DFT results

When Pt2NiAg2Cu7 in Pmm2 (+2% biaxial strain in the (001) plane, other dimensions held) is calculated with DFT-LDA, the density of states N(E) averaged over approximately E$_{F}$ ± 0.4 eV is 0.474 states/eV per atom and the mean in-plane stress (negative in compression) is 7.446 GPa.

We ran DFT (PBE) on AgF$_{3}$Mn in No. 221 (remark: not the ground state; doubtful) and found that its density of states N(E) averaged over approximately E$_{F}$ ± 0.4 eV is 0.264 states/eV per atom.

We ran LAK on C$_{2}$SiTaTi$_{2}$ in No. 187 and found that its density of states N(E) averaged over approximately E$_{F}$ ± 0.4 eV is 0.350 states/eV per atom.

When GeHf$_{2}$O$_{8}$Ta in No. 25 (external pressure of 6 GPa) is calculated with MS2, the density of states N(E) averaged over approximately E$_{F}$ ± 0.4 eV is 0.175 states/eV per atom.

We ran DFT (PBEsol) on AlCo$_{3}$SiY in No. 191 and found that its density of states N(E) averaged over approximately E$_{F}$ ± 0.4 eV is 0.779 states/eV per atom.

When CoMn$_{2}$Ni in No. 47 is calculated with DFT (PBE), the density of states N(E) averaged over approximately E$_{F}$ ± 0.4 eV is 1.248 states/eV per atom and the largest local spin magnetic moment μ$_{spin}$ is 2.147 Bohr magnetons.

We ran r2SCAN meta-GGA on FeMnNi$_{2}$ in No. 47 (+2% biaxial strain parallel to (001)) and found that its density of states N(E) averaged over approximately E$_{F}$ ± 0.4 eV is 0.593 states/eV per atom and its largest local spin magnetic moment μ$_{spin}$ is 3.543 Bohr magnetons.

When Ta3NbC4 in Fmmm is calculated with DFT-LDA, the density of states N(E) averaged over approximately E$_{F}$ ± 0.4 eV is 0.322 states/eV per atom.

When NbS$_{8}$W$_{3}$ in No. 25 (constrained to the NbW$_{3}$Se$_{8}$ lattice) is calculated with optB88-vdW, the density of states N(E) averaged over approximately E$_{F}$ ± 0.4 eV is 0.281 states/eV per atom.

When Ta5HfC3Si3 in Cm (-3% biaxial strain in the (001) plane) is calculated with DFT (PBE), the density of states N(E) averaged over approximately E$_{F}$ ± 0.4 eV is 0.383 states/eV per atom.

We ran DFT (PBE) on Cl$_{4}$P$_{4}$W$_{6}$Y in No. 2 (-1.6% axial strain in the [010] direction) and found that its density of states N(E) averaged over approximately E$_{F}$ ± 0.4 eV is 0.259 states/eV per atom, its total energy per atom referenced to zero strain is 2.341 meV atom⁻¹ and its applied uniaxial stress (σ > 0 for tension) is -2.395 GPa.

When MnNiO$_{2}$ in No. 156 is calculated with DFT (PBE) (remark: doubtful), the density of states N(E) averaged over approximately E$_{F}$ ± 0.4 eV is 0.763 states/eV per atom and the near-E$_{F}$ spin polarization is -13.23 %.

We ran DFT-LDA on CoNb$_{3}$S$_{6}$ in No. 182 and found that its density of states N(E) averaged over approximately E$_{F}$ ± 0.4 eV is 0.505 states/eV per atom.

When Si8CGe7 in Amm2 (-1% uniaxial strain along [100]) is calculated with DFT (PBEsol), the density of states N(E) averaged over approximately E$_{F}$ ± 0.4 eV is 0.077 states/eV per atom, the total energy per atom referenced to zero strain is 0.843 meV atom⁻¹ and the applied uniaxial stress (σ > 0 for tension) is -1.365 GPa.

When PRe$_{3}$ in No. 121 is calculated with r2SCAN meta-GGA, the density of states N(E) averaged over approximately E$_{F}$ ± 0.4 eV is 0.568 states/eV per atom.

We ran DFT (PBE) on CoMo in No. 166 (+0.75% biaxial strain parallel to (0001)) and found that its density of states N(E) averaged over approximately E$_{F}$ ± 0.4 eV is 1.145 states/eV per atom, its largest local spin magnetic moment μ$_{spin}$ is 1.000 Bohr magnetons, its total energy per atom referenced to zero strain is 2.510 meV atom⁻¹ and its mean in-plane stress (negative in compression) is 3.662 GPa.

When B$_{5}$P$_{6}$Sb in No. 38 is calculated with r2SCAN+rVV10, the density of states N(E) averaged over approximately E$_{F}$ ± 0.4 eV is 0.281 states/eV per atom.

We ran DFT (PBE) on Cr$_{2}$MoN$_{4}$W in No. 156 ((0001) biaxial strain, ε$_{∥}$ = -3.6%, ε$_{⊥}$ = 0) (remark: doubtful) and found that its density of states N(E) averaged over approximately E$_{F}$ ± 0.4 eV is 0.531 states/eV per atom.

We ran DFT (PBEsol) on CoPt3Ni4Si8 in Cm (-1.5% uniaxial strain along [001], other dimensions held) and found that its density of states N(E) averaged over approximately E$_{F}$ ± 0.4 eV is 0.271 states/eV per atom, its total energy per atom referenced to zero strain is 2.729 meV atom⁻¹ and its applied uniaxial stress (σ > 0 for tension) is -4.459 GPa.

We ran DFT (PBEsol) on Ge$_{2}$NiPt in No. 14 (-1.2% axial strain in the [001] direction) and found that its density of states N(E) averaged over approximately E$_{F}$ ± 0.4 eV is 0.303 states/eV per atom, its total energy per atom referenced to zero strain is 1.025 meV atom⁻¹ and its applied uniaxial stress (σ > 0 for tension) is -1.893 GPa.

We ran DFT (PBEsol) on BaCuF$_{4}$ in No. 36 (-2% axial strain in the [001] direction) and found that its density of states N(E) averaged over approximately E$_{F}$ ± 0.4 eV is 0.330 states/eV per atom, its total energy per atom referenced to zero strain is 1.262 meV atom⁻¹ and its applied uniaxial stress (σ > 0 for tension) is -1.226 GPa.

When CdSn5O6 in P4mm is calculated with PBEsol+D3(BJ), the density of states N(E) averaged over approximately E$_{F}$ ± 0.4 eV is 0.159 states/eV per atom.

When Al$_{9}$Ta$_{2}$Ti in No. 69 ((001) biaxial strain, ε$_{∥}$ = +1.5%, ε$_{⊥}$ = 0) is calculated with vdW-DF-C09, the density of states N(E) averaged over approximately E$_{F}$ ± 0.4 eV is 0.270 states/eV per atom.

When Al$_{2}$C$_{3}$N$_{3}$V$_{8}$ in No. 156 is calculated with DFT (PBE), the density of states N(E) averaged over approximately E$_{F}$ ± 0.4 eV is 0.600 states/eV per atom.